Calculated properties

Compound; Space group; Functional; Calculated E_gap [eV]
ReSnS2Se2; P3m1; DFT (LDA); 0.00